Computed values

HgBa₂RaNa₂As₂S₂ [P-3m1, #164] was studied in r²SCAN, where its formation energy per atom equals -1.38 eV per atom.
AlMg₁₁GdSi₁₁O₃₆ [Pm, #6] was studied in r²SCAN, where its V/N equals 8.4 Å^3/atom.
GdAg8Hg15ZnB7Se32 [P1] was studied in r²SCAN+rVV10, where its K0 equals 40 GPa.
Within r²SCAN, harmonic, Cd₂Ca₆As₂S₅ [R-3m, #166] is found to have a lowest Γ-point optical phonon frequency (r2SCAN, negative if imaginary) of 45 cm⁻¹, a maximum Γ-point phonon frequency ω_max (r²SCAN, no non-analytic term correction) of 318 cm⁻¹, a lowest r2SCAN phonon frequency at zone-boundary points q = G/2 (negative if imaginary) of 21 cm⁻¹, a r2SCAN most negative phonon frequency (0 if no imaginary modes) of 0 cm⁻¹, a maximum phonon frequency (r2SCAN) of 323 cm⁻¹ and a r2SCAN phonon frequency averaged over all modes of 171 cm⁻¹.
Ni₂Mg₃CaH₈ [C2/c, #15] was studied in r²SCAN, where its K0 equals 47 GPa.
Dy2O2I [P-3m1] was studied in r²SCAN+rVV10 (remark: 4f moments left out; the magnetic order is undecided), where its largest atomic magnetic moment equals 0.05 μ_B, its saturation magnetisation μ_0M_s equals 0.07 T and its magnitude of the spin polarisation P at the Fermi energy equals 37 %.
Within r²SCAN, V₁₇S₃₂ [P1, #1] is found to have a formation energy per atom of -1.06 eV per atom.
Ni₆PbO₇ [P4/nmm, #129] was studied in r²SCAN+U, where its K0 equals 76 GPa.